Calculated properties

a single I dopant replacing a host atom 5.4 Å under the Cu(100) surface was studied in r2SCAN+rVV10 on rescaled rev-vdW-DF2 geometries (remark: the same calculation in rev-vdW-DF2 missed its lab check on pure metals), where its substitution energy (I taken from gaseous HI minus ½ H2, Cu returned to solid Cu) equals 2.67 eV.